{"formula": "single Ar atom inserted into amorphous TiN", "case": "mean over cells, most stable site half filled in equilibrium with ideal Ar gas", "xc": "RPBE on rescaled r²SCAN geometries", "remark": "not checked against measurements; the glass itself settled at a site, which makes this unsure; a most stable site has a host atom moved to another place, and a lower one may have been missed; a site's energy may be too low, if the glass itself settled; a learned potential made the glass", "log10 of the gas pressure in bar (25 °C)": 58.0, "log10 of the gas pressure in bar (100 °C)": 47.6, "log10 of the gas pressure in bar (400 °C)": 29.3}
{"formula": "single F atom inserted into amorphous Ta50Si20N30", "case": "mean over cells, most stable site half filled in equilibrium with ideal F2 gas", "xc": "r²SCAN", "remark": "not checked against measurements; a most stable site has a host atom moved to another place, and a lower one may have been missed; the glass itself settled at a site, which makes this unsure; a learned potential made the glass", "log10 of the gas pressure in bar (25 °C)": -106.8, "log10 of the gas pressure in bar (100 °C)": -83.7, "log10 of the gas pressure in bar (400 °C)": -42.7}